crystal  case  method  remark  electron affinity [eV]
SnGeBi4Te8  2D form, uniaxial strain of +1.5% in the sheet plane, transverse to the shortest primitive vector  rev-vdW-DF2  -  4.47
GeP  sheet  DFT (PBEsol)  -  4.04
GeBi2S2Te2  2D form, uniaxial strain of +3.2% in the sheet plane, transverse to the shortest primitive vector, no Poisson relaxation  DFT (PBE)  doubtful  4.93
MoSeTe  sheet  hybrid DFT (HSE06)  doubtful  3.22
BiSbTe3  2D form  DFT-LDA  -  4.36
ZrPtS4  2D form, uniaxial strain of +1% in the sheet plane, transverse to the shortest primitive vector  DFT (PBE)  -  5.29
tungsten diselenide  2D form  DFT (PBE)  -  3.54
Bi2Sb4Se6Te3  sheet  PBE0@PBE  -  4.41